Task: estimate the r2SCAN with HSE06 band edges result for Se vacancy in Cu3VSe4 (space group P-43m) (remark: further charges may be stable).
Answer: unpaired electrons (charge +1) 1 and unpaired electrons (charge 0) 0.00

Task: estimate the r2SCAN with HSE06 band edges result for a N_S center in Al2CuAgS4 (space group I-42m, #121) (remark: further charges may be stable).
Answer: unpaired electrons (charge 0) 1 and unpaired electrons (charge -1) 0.00